r2SCAN run on 0.463 at.% Te-substituted Ge (Fd-3m, impurity density 2.0×10²⁰ cm⁻³), periodic array of neutral dopants, at the undoped r2SCAN lattice, no spin-orbit coupling, conduction band edge taken at L (remark: not checked against measurements; its carriers are neither clearly free nor bound) finished: dopant scattering potential for electrons (rms matrix element times cell volume, between states 1.11 Å⁻¹ apart and 0.03 eV from the band edge) = 160 eV Å³
ωB97X-D3(BJ) run on gaseous Zr(NMe2)4⁺, doublet, cation of: tetrakis(dimethylamido)zirconium (TDMAZ) finished: Hirshfeld charge on the Zr atom = 0.69 e, least positive Hirshfeld charge on one dimethylamido ligand = -0.03 e, most positive Hirshfeld charge on one dimethylamido ligand = 0.38 e, Hirshfeld spin population on the Zr atom = 0.00, lowest Hirshfeld spin population on one dimethylamido ligand = 0.02, highest Hirshfeld spin population on one dimethylamido ligand = 0.93